{"compound": "GeHfPd", "space_group": "P2_1/m", "system": "(100) face, terminated by Hf over Pd", "method": "r2SCAN", "outer atoms move out from slab middle (Hf) [Å]": -0.31}
{"compound": "ordered Cu2Hg0.6Zn0.4SnS4", "space_group": "C2", "system": "(20-1) face, terminated by S over Zn, from the bulk band edges", "method": "r2SCAN", "ionization energy [eV]": 5.59}
{"compound": "InSiTe", "space_group": "R-3m", "system": "Te vacancy", "method": "r2SCAN+rVV10 with HSE06 band edges", "unpaired electrons (charge 0)": 0.00, "unpaired electrons (charge -1)": 1}
{"compound": "monoclinic HfO2", "system": "Ti_Hf–F_i", "method": "HSE06", "remark": "Ti_Hf–F_i can rearrange into a lower defect", "transition level above valence band (-1/-2) [eV]": 3.94, "transition level below conduction band (-1/-2) [eV]": 1.75, "transition level above valence band (-2/-3) [eV]": 5.43, "transition level below conduction band (-2/-3) [eV]": 0.25}